Simulation summary

Crystal & Symmetry & Case & Theory & Result \\
\hline
AlCo$_{2}$Sc$_{2}$ & Immm & - & vdW-DF-cx & volume per atom 15 Å³ per atom \\
InLaOSe$_{2}$ & Aem2 & - & HSE06 & computed bandgap energy 1.7 eV \\
Ru$_{7}$Ni & P$\bar{6}$m2 & - & SCAN & near-Fermi-level density of states (DOS, window half-width ≈ 0.2 eV) 1.057 states/eV per atom \\
VLuNO & P4/mmm & ε$_{biax}$ = +4.5% in the (001) plane & HSE06 & computed bandgap energy 2.1 eV \\